According to r2SCAN+rVV10, IrSbTe [P2₁3] has a static dielectric constant of 23.

According to r2SCAN+rVV10, K₂MoSe₄ [P2₁/m] has a static dielectric constant of 8.

At the r2SCAN meta-GGA level, LaMoN₃ [R3c] shows a static dielectric constant of 67.

According to r2SCAN meta-GGA, NaAuSe [Pmma] has a static dielectric constant of 10.

At the r2SCAN meta-GGA level, NaPbP [P63mc] shows a static dielectric constant of 15.

At the r2SCAN meta-GGA level, langasite-type Ba₃Ga₃NbSi₂O₁₄ shows a static dielectric constant of 13.

According to r2SCAN+rVV10, Cs₄ZnGe₃Cl₁₂ [R3m] has a static dielectric constant of 12.

According to DFT (PBEsol), Ba4SnW2O12 [R-3m] has a static dielectric constant of 26.

According to r2SCAN+rVV10, RbIBr₂ [P2₁/m] has a static dielectric constant of 9.

According to r2SCAN meta-GGA, NbVO₅ [Cc] has a static dielectric constant of 24.

At the r2SCAN meta-GGA level, La₂MgTiO₆ [P2₁/m] shows a static dielectric constant of 52. Experiment gives La2MgTiO6 (P21/c) a static permittivity of 29 (ceramic, microwave frequency).

According to r2SCAN meta-GGA, ScV3O9 [R32] has a static dielectric constant of 9.

At the r2SCAN+rVV10 level, BaSrMg₂S₄ [Cm] shows a static dielectric constant of 11.

According to r2SCAN+rVV10, VO₂F [Cc] has a static dielectric constant of 36.

At the r2SCAN meta-GGA level, La₂NSeF [I4̄m2] shows a static dielectric constant of 42.

At the r2SCAN+rVV10 level, PbBi₂S₄ [R3̄m] shows a static dielectric constant of 65.